r2SCAN+rVV10 gives a-In2O3–SnO2–ZnO (42.9 mol% In2O3, 42.9 mol% SnO2, 14.3 mol% ZnO) (remark: a learned potential made the glass) a ρ of 6.737 g/cc, an E-modulus of 109 GPa, an avg. CN of cations of 5.62, an average distance between bonded atoms of 2.120 Å and a per-atom formation energy of -1.76 eV per atom. a learned potential gives a-Al0.51Si0.49O0.87N0.58 a ρ of 2.842 g/cc, a number density of atoms of 84.63 atoms/nm³ and a cation coordination number (average) of 4.144.